{"compound": "Ag3SSe3Ta", "space_group": "R3m, No. 160", "system": "neutral Ag vacancy defect, calculated in a cell of 32 atoms", "method": "r2SCAN meta-GGA", "calculated maximum gap around the Fermi energy [eV]": 1.952, "calculated energy of the lowest unoccupied state relative to the highest occupied state [eV]": 0.000}
{"compound": "AuC2K", "space_group": "P4/mmm, No. 123", "system": "(110)-oriented surface, 12.0 Å thick", "method": "r2SCAN meta-GGA", "specific surface energy [J m-2]": 0.18}
{"compound": "LaAsP", "space_group": "P21/c", "system": "(110) surface, 10.1 Å film", "method": "GGA-PBEsol", "calculated VBM–CBM gap [eV]": 0.00}
{"compound": "Ag4Cs3F12K", "space_group": "P422, No. 89", "method": "DFT-LDA", "remark": "doubtful", "V/N [A^3/atom]": 15.9}
{"compound": "Al5Co6Ti", "space_group": "Cmmm, No. 65", "system": "neutral Al antisite on the Co site (next to 7 Al and 1 Ti), calculated in a cell of 36 atoms", "method": "r2SCAN meta-GGA", "avg. 1NN radial relaxation around the defect (+ outward, − inward) [angstrom]": 0.104, "largest atomic shift in the host crystal [angstrom]": 0.128}
{"compound": "Mn2TiS4", "space_group": "C2/m", "system": "(010) surface, 8.2 Å film", "method": "PBEsol+DMFT", "largest screened d-shell local moment in the paramagnetic phase [μB]": 3.854, "max. instantaneous d moment [μB]": 3.983}
{"compound": "AgPt2", "space_group": "P-3m1, No. 164", "system": "(10-10)-oriented surface, 11.9 Å thick", "method": "HSE06 hybrid DFT", "electron work function [eV]": 5.11}
{"compound": "Hf2GeSiO8", "space_group": "Cmmm", "system": "neutral H interstitial, 24-atom cell", "method": "r2SCAN meta-GGA", "largest atomic shift in the host crystal [angstrom]": 0.293}